polar dissociation of an isolated TeO(OH) molecule to Te(OH)⁺ and O⁻ by electron impact | B2GP-PLYP-D3(BJ)//ωB97X-D3(BJ) (remark: not checked against measurements) | thermochemical threshold at 0 K: 10.95 eV
SrF2(111), reaction Sr* + F* + SiH4(g) → SrH* + SiH3F(g) at a top Sr atom (originally bonded to 7 F), 1.29 nm² surface cell | rev-vdW-DF2//r²SCAN+rVV10 (remark: not checked against measurements) | ligand-uptake reaction energy: 1.34 eV
gaseous CHFBr, name: bromofluoromethyl radical | binary-encounter-Bethe (BEB) theory on Hartree-Fock orbitals with an ωB97M-V threshold (remark: not checked against measurements) | 10 eV total electron ionisation (EI) cross-section: 0.0823 Å² | 12 eV total electron ionisation (EI) cross-section: 0.262 Å² | 15 eV total electron ionisation (EI) cross-section: 1.04 Å² | 20 eV total electron ionisation (EI) cross-section: 2.37 Å² | 30 eV total electron ionisation (EI) cross-section: 4.42 Å² | 50 eV total electron ionisation (EI) cross-section: 6.23 Å²
Mo(110)/a-Al2O3/Mo(110) stack with 6.2 extra O atoms per nm², O vacancy (1.2 Å outside the electrode's outer plane; nearest its centre are Al at 1.6 Å, Mo at 1.9 Å and Mo at 2.0 Å) in a stack | PBEsol on r²SCAN geometries (remark: atoms' shifts narrowly missed their lab check; one small model of the interface; the stack has a lower, rebuilt form) | defect-induced initial-state Al 2p CLS of a single atom at 1.6 Å from the centre of the defect: 0.05 eV | defect-induced initial-state Mo 3d CLS of a single atom at 1.9 Å from the centre of the defect: -0.16 eV | defect-induced initial-state Mo 3d CLS of a single atom at 2.0 Å from the centre of the defect: -0.33 eV | defect-induced initial-state Mo 3d CLS of a single atom at 2.3 Å from the centre of the defect: -0.15 eV | initial-state O 1s BE shift due to the defect for the atom with the 3rd highest of 3 distinct values 2.7 Å from its center: 0.01 eV | initial-state O 1s binding-energy shift caused by the defect (mean over 2 atoms 2.7 Å from the defect's centre, the 2nd highest in value of 3 sorts there): 0.17 eV
the aqueous cleavage of the B-O bond of [BF(OH)2-OH]⁻ by HF, 3 further explicit waters, etchant at 1 mol/L, dissociative path | DLPNO-CCSD(T)/CBS//B3LYP-D4 plus ωB97M-V/SMD solvation (remark: this method missed its lab check; the change with temperature is unreliable) | log10 of the Eyring rate constant per bond (s⁻¹) at 80 °C and 1 M etchant: 6.8
Mo (110), bare, reaction SiH2(NEt2)2 → C8H21N2Si* + H* (by C-H scission; SiH2(NEt2)2 = bis(diethylamino)silane) at a full inhibitor layer of aniline (bound by aniline → C6H6N* + ½ H2; 2.6 per nm²), surface cell area 1.54 nm², p = 10 Pa | transition-state theory on optB88-vdW//r²SCAN+rVV10 (remark: not checked against measurements; with estimated vibrations) | log10 of the rate constant from the adsorbed state in s⁻¹ at 250 °C: -13.9
single ruthenium adatom on Ta(110) whose surface layer is a quarter Ga | GGA-PBEsol (remark: not checked against measurements; the added element's arrangement is assumed) | lowest hopping diffusion barrier: 1.216 eV | Ea (exchange mechanism, adatom with surface atom): 0.824 eV
cyclo-C(CH2CH3)CH2CH2CH2CH2CH_ads at the Ru(10-15) surface | rev-vdW-DF2 | ΔZPVE on adsorption: -0.1 eV | net adsorbate charge (Bader partitioning of the electron density): -0.19 e | change in work function due to adsorption of one adsorbate per 1.35 nm²: -0.86 eV | top harmonic vibrational frequency of the adsorbed species: 3025 cm^-1
amorphous InGaZnO4 (a-InGaZnO4), O atom (bonded to 2 In and 1 Ga at 1.88 to 2.27 Å), pristine, quenched model 6 | LAK on r²SCAN geometries (remark: such values missed their lab check; a learned potential made the glass) | ¹⁷O QCC (C_Q): 5.22 MHz
an O vacancy near the interface of amorphous Al2O3 on amorphous InGa3Zn2O8, 6.5 Å into the amorphous InGa3Zn2O8 from interface 2, at a site bonded to 1 Ga + 2 In + 1 Zn | HSE (remark: one site in one model; one charge is only metastable; the glass itself may hold the carrier; a nearby site is lower; a lower state of another sort isn't counted; not converged with the cell's size; a lower structure may be missing; this method missed its lab check; includes rebonding) | vertical charge transition level above the VBM of amorphous InGa3Zn2O8 (charge +1 → +2): 0.92 eV | Franck-Condon shift in the final state of the +1 → +2 charge transition: 2.54 eV | offset ΔQ of the potential energy minima in the configuration coordinate diagram, +2/+1: 18.1 amu^½ Å
gas-phase reaction AsH2Cl → AsH2 + Cl | PBE0-D3(BJ) | d(As-Cl) to the leaving ligand in the reactant: 2.188 Å | total Mayer-Wiberg bond order to the leaving ligand: 0.91 | relaxed force constant (1/compliance constant) of the scissile bond: 233 N/m | net charge on the dissociating ligand in the undissociated reactant from Bader analysis: -0.50 e | electronic dissociation energy to unrelaxed fragments: 319 kJ mol⁻¹
bare CoSi2(111), ending in a Si-Co-Si trilayer, C atom (bonded to H and 2 C; one of 3 alike) of intact adsorbed pyridine, coverage 0.91 per nm² | r²SCAN ΔSCF on r²SCAN+rVV10 geometries (remark: not checked against measurements) | core-level C 1s binding-energy shift (relative to C bonded to H and 2 C in gaseous pyridine, 1.39 and 1.39 Å from its heavy neighbours, after adding the adsorbate-free surface's work function): -0.40 eV | initial-state part of the C 1s shift (relative to C bonded to H and 2 C in gaseous pyridine, 1.39 and 1.39 Å from its heavy neighbours, after adding the adsorbate-free surface's work function): 2.16 eV | final-state (screening) part of the C 1s shift (relative to C bonded to H and 2 C in gaseous pyridine, 1.39 and 1.39 Å from its heavy neighbours, after adding the adsorbate-free surface's work function): -2.56 eV
Cu2O(100) surface bearing 5.6 bridging OH groups per nm², representing the native oxide of copper, reaction [C4H9S]* + HfCl4 → Cl* + [C4H9S]HfCl3 at a full inhibitor layer of butanethiol (bound by BuSH + OH* → C4H9S* + H2O; 5.6 per nm²), less one molecule per cell,, surface cell area 1.43 nm², p = 10 Pa | transition-state theory on HSE06-D3(BJ)//r²SCAN+rVV10 (remark: not checked against measurements; from a constrained structure, not a true saddle; the true top may be higher; with estimated vibrations) | log10 of the rate constant from the adsorbed state in s⁻¹ at 250 °C: -7.8
bare monoclinic HfO2(001), Mo atom (in ClMoO2; bonded to 2 O and Cl, and to 2 O of the surface) of reacted MoO2Cl2 (split into ClMoO2 (on Hf and O) and Cl (on Hf)), coverage 0.95 per nm² | PBEsol ΔSCF on r²SCAN+rVV10 geometries (remark: its lab check passed, but had no case like this; the surface is metastable, as it has a lower form; its calibration, in a metal, may not carry over; other products may be lower; less sure, as electrons probably drifted into a level that the hole pulls down; functionals disagree widely; less sure for a transition metal in a compound) | Mo 3d5/2 core ionization energy (relative to the vacuum level of the surface with no adsorbate, calibrated using one experimental peak): 237.47 eV
the gas-phase dissociation Rh(iPr-amd)(CO) → Rh(CO) + iPr-amd, iPr-amd: N,N'-diisopropylacetamidinato | r²SCAN-D4//ωB97X-D3(BJ) (remark: not checked against measurements) | D_0: 3.37 eV
amorphous In-Ga-Zn-O (In:Ga:Zn = 5:1:6), O atom (bonded to 2 In and 1 Ga; 2.94 Å from the defect) at an O vacancy (charge +2; the missing O was bonded to 3 In; nearest metals In at 2.3 Å, In at 2.5 Å, In at 3.0 Å, In at 3.2 Å and In at 3.3 Å) | r²SCAN (remark: such values missed their lab check; a learned potential made the glass; includes a lasting rearrangement of the glass) | ¹⁷O QCC (C_Q): 6.72 MHz | EFG asymmetry parameter η: 0.10
a-SiOCN (11 at.% H, Si40O40N18C10H14 supercell), reaction Si-O + H2 → Si-H + H-O of one molecule with one Si-O bond, 3-bond average, typical sites | r²SCAN on r²SCAN+rVV10 geometries (remark: barely checked against measurements; the glass is a bond-switching model; probably about 0.2 eV too low, to judge by coupled cluster on molecules; at some sites the attacked bond doesn't fully break) | ETS (vs. free gas + empty glass): 2.91 eV | energy barrier relative to the most stable pre-reaction complex at the bond: 2.82 eV
methyl-terminated OSG (SiCOH) with Me/Si = 1.0 (Si22C22O33H66 cell), reaction Si-O + HBr → Si-Br + H-O of one molecule with one Si-O bond, one bond chosen as representative, 1.63 Å long, coordination 3 O + 1 C at the attacked Si and 2 Si at the leaving O, angle at that O 130° | r²SCAN+rVV10 (remark: not checked against measurements; the glass is a bond-switching model) | pre-reactive complex energy relative to the separated reactants (free molecule and empty glass): -0.31 eV
pristine Ru(0001) compared to a-SiO2 with a surface OH density of 4.1 per nm², initial uptake of tricarbonyl(trimethylenemethane)ruthenium after the inhibitor butylamine (100 Pa; a full layer wherever it stays), p_precursor = 10 Pa | transition-state theory on r²SCAN+rVV10 (no better than guessing on published processes) (remark: this method missed its lab check on sticking probabilities; first steps on ideal surfaces, not a film's selectivity; one patch of a glass that a learned potential made; the reference surface relaxed to a lower form; the slab has a lower form; this approach missed its lab check on selectivity; uptake on Ru(0001) is rough) | log10 of the ratio of the uptake rate on Ru(0001) to that on SiO2 at 150 °C: 6.5
8-cation-layer α-Al2O3(01-12) slab (corundum, R-3c) in vacuum, indexing cell: 4.8 × 4.8 × 13.0 Å, adsorbates: none | r²SCAN+rVV10 (remark: not checked against measurements; the k-mesh can miss a band edge) | average ionization potential of the two surfaces: 6.59 eV | electron affinity referenced to the mean vacuum level of the two surfaces: 1.75 eV | computed Eg (counting any surface states): 4.84 eV
H-transfer step NH3(ad) + hfac(ad) → NH2(ad) + hfacH(ad) on the (211) facet of Rh, Hhfac: hexafluoroacetylacetone (enol), hfac: hexafluoroacetylacetonate | harmonic transition-state theory on rev-vdW-DF2 (remark: this method missed its lab check on barriers; a lower minimum lies just before the saddle) | log10(kf/s⁻¹) at 200 °C, per site at unit coverages: 2.7 | log10(kf/s⁻¹) at 300 °C, per site at unit coverages: 4.2 | log10(kf/s⁻¹) at 400 °C, per site at unit coverages: 5.3
reaction AlH(CH3)2* → Al(CH3)2* + H* on Al-terminated θ-CuAl2(001) precovered with 6.8 CH3 per nm², surface cell area 1.46 nm² | optB88-vdW//rev-vdW-DF2 (remark: this method puts whole depositions too far uphill; the surface itself rearranges; the layer rearranges into a higher form than its reference, and a lower one may exist) | ΔE of reaction with adsorbates at infinite separation: 0.31 eV
amorphous HfO2 on amorphous InGa3Zn2O8, Ga atom (bonded to 3 O at 1.75 to 1.83 Å and 1 F at 1.92 Å; bonded to the added F; 1.1 Å into the amorphous InGa3Zn2O8 from the interface) at an O vacancy with added F (charge +1; 0.8 Å into the amorphous InGa3Zn2O8 from the interface) in a stack | PBEsol ΔSCF on HSE06 geometries (remark: atoms' shifts narrowly missed their lab check; one small model of the interface; includes a wider rearrangement of the stack) | Ga 2p core-level shift (CLS) referenced to the same atom in the defect-free cell: 0.72 eV | initial-state component of the Ga 2p CLS vs. the same atom in the defect-free cell: 0.63 eV | screening part of the defect-induced Ga 2p core-level shift (same atom, with vs. without the defect): 0.09 eV
In4AsP3 (P-43m), C dopant on a P site (CP), atomically ordered alloy | HSE | C–In nearest-neighbour bond length for charge -1: 2.22 Å | C dopant offset from the lattice site at q = -1: 0.01 Å
lone Mo atom on a free-standing graphene sheet with a 555777-type double vacancy | HSE06+rVV10 on r²SCAN+rVV10 geometries (remark: the same calculation in r2SCAN+rVV10 missed its lab check; the saddle is unconfirmed) | saddle-point energy for permeation relative to the free atom: 1.50 eV | transition-state energy for passing through the sheet, relative to an adatom on the pristine sheet: 1.76 eV
gaseous Al(C2H5)I2 | PBE0-D3(BJ) | molecular dipole moment: 1.84 D | HOMO energy (E_HOMO): -7.60 eV | computed ΔE_HOMO-LUMO: 6.15 eV | zero-point energy: 175.1 kJ mol⁻¹ | molar entropy in the standard state at 298 K: 403 J/(mol K)
atomic Zn on Ni(111) | detailed balance with unit sticking on optB88-vdW//rev-vdW-DF2 (remark: the same calculation in rev-vdW-DF2 missed its lab check on binding energies) | log10(k_des/s⁻¹) at 200 °C: -1.6 | log10(k_des/s⁻¹) at 300 °C: 1.0 | log10(k_des/s⁻¹) at 400 °C: 2.9
tantalum trialuminide (I4/mmm), D022 structure, in tension along [001], other stresses relaxed | RPBE (remark: not checked against measurements; in r2SCAN an instability sets in before the peak) | critical engineering strain εc at peak tensile stress: 25 %
LaCu2 (P6/mmm), J ⟂ [0001] within the (10-10) surface plane, single crystal, Fuchs-Sondheimer-type diffuse surfaces with p = 0 | r²SCAN + a Boltzmann size-effect model (remark: not checked against measurements; its bulk resistivity comes from a calculation that missed its lab check) | ρ(295 K) of a square wire, w = h = 5 nm: 31.1 μΩ·cm | ρ(295 K) of a square wire, w = h = 10 nm: 23.8 μΩ·cm | ρ(295 K) of a square wire, w = h = 20 nm: 20.0 μΩ·cm
indium antimonide (F-43m), As_In at the ISF on the (111) plane, q = 0 | r²SCAN (VASP) (remark: not checked against measurements; the reference site may not be converged; no larger than its uncertainty) | change in the fault energy per 1% of sites (of the In sites, estimated for a dilute random solution): -0.4 mJ/m²
O vacancy next to 2 N incorporated in place of 2 O near the interface of an amorphous SiO2 film on amorphous InGaZnO4 in model 2, 0.5 Å into the a-InGaZnO4 from interface 2 | HSE (remark: one site in one model; the defect moves or rebonds away from this site; a lower structure may be missing; includes a wider rearrangement of the stack; an unsure charge correction; not checked against measurements) | reaction energy for passivation with N2 and O2 molecules as sources and sinks of atoms (negative if exothermic), EF at mid-gap of amorphous InGaZnO4: 6.11 eV
La-doped wurtzite Al0.75Sc0.25N with La on 4.17% of cation sites, σ = 0, single SQS configuration, Al34Sc12La2N48 | GGA-PBEsol (remark: the same calculation in r2SCAN+rVV10 missed its lab check) | electromechanical coupling factor kt²: 14.7 %